We ran transition-state theory on rev-vdW-DF2//r2SCAN+rVV10 on the reaction SiHCl3(g) + H* → SiHCl2* + HCl(g) (exchange with a surface group; the two bonds swap partners) at a surface Si atom on H-covered Si(111) (1.15 nm² cell) (remark: not checked against measurements) and found that its log10 of the rate of crossing the barrier in s⁻¹ (from the gas at 1 Torr, per free site, 400 °C) is -11.7, its log10 of the rate of crossing the barrier in s⁻¹ (from the gas at 1 Torr, per free site, 600 °C) is -8.5, its log10 of the rate of crossing the barrier in s⁻¹ (from the gas at 1 Torr, per free site, 800 °C) is -6.5, its log10 of the rate of crossing the barrier in s⁻¹ (from the gas at 1 Torr, per free site, 1000 °C) is -5.1, its log10 of the rate constant of crossing the barrier in s⁻¹ (from the adsorbed state, 400 °C) is -2.5 and its log10 of the rate constant of crossing the barrier in s⁻¹ (from the adsorbed state, 600 °C) is 0.9.